DFT results

Calculations on an ordered monolayer of the carboxylic acid C12H24O3 (R-COOH → RCOO* + ½ H2, R = 11-hydroxyundecyl) on clean NiAl(110) surface (molecules packed at 4.33 per nm², 1 to a cell) with optB88-vdW on rev-vdW-DF2 geometries (remark: this kind of calculation missed its lab check; such changes were mostly too negative; noisy by about 0.05 eV) yield a coating-induced work function change of -1.51 eV.